Q: What does r²SCAN+U give for Li₂Fe₂MoO₅ (space group P1, no. 1)?
A: The V/N is 9.7 Å^3/atom.

Q: What does r²SCAN+U give for NaAgFe2O4 (space group P63/mmc)?
A: The magnetic moment per atom is 0.00 μB per atom.

Task: estimate the r2SCAN result for pyrite-type SiN₂.
Answer: theoretical density 4.26 g/cm3 and cohesive energy 5.37 eV atom⁻¹

Q: What does PBE give for ScCo₂Ge (space group Fm3̄m, no. 225)?
A: The magnetic moment per atom is 0.26 μB per atom.

Task: estimate the r²SCAN+rVV10 result for nantokite (copper(I) chloride).
Answer: shear modulus 8 GPa and modulus of elasticity 23 GPa
As measured, it has a shear modulus of 8.9 GPa and a Young's modulus of 24.8 GPa.

Task: estimate the r2SCAN result for LiPtPb (space group P63/mmc).
Answer: enthalpy of formation -0.45 eV atom⁻¹

Task: estimate the r2SCAN result for LaTiAsO (space group P4/nmm).
Answer: V/N 19.6 Å^3/atom

Task: estimate the r²SCAN+U result for CsCo₂F₇ (space group P2/c, no. 13).
Answer: theoretical density 4.29 g/cm3 and E_hull (compound itself excluded from the hull) 16 meV per atom